First-principles data

Within DFT-PBEsol, a KBiSeTe(11-20) slab in #160 (8.7 Å film) is found to have a computed minimum direct band gap of 1.502 eV.